First-principles data

DFT (r2SCAN) run on ScB3N4 (P-43m, #215), P-42m ordered phase (remark: doubtful: a label or description may not fit the structure that was computed) finished: extinction coefficient at 193 nm = 1.156
hybrid DFT (HSE06) run on Ba3InO (Pm-3m, #221) finished: ΔH_f = -1.29 eV per atom
r2SCAN-L run on TaWSi2C4 (P3m1, #156) finished: ΔH_f = 0.05 eV per atom
MACE-MPA-0 (machine-learned potential) run on K4Ta3NbO12 (Im-3m, #229), +2% (111) biaxial strain finished: cell volume per atom = 13.5 Å^3/atom
rSCAN run on AlGaSSe2 (P1, #1) (remark: doubtful: it includes the strain energy of another functional's geometry) finished: energy relative to the ordered Pmm2 structure = 1.161 meV/atom
DFT (r2SCAN) run on Lu2SnSe (R-3m, #166) finished: bulk elastic modulus = 63 GPa
DFT (PBEsol) run on FeRu3Al12 (Amm2) finished: cell volume per atom = 16.7 Å^3/atom
DFT (LDA) run on ScGaAlN3 (P3m1) finished: cell volume per atom = 9.4 Å^3/atom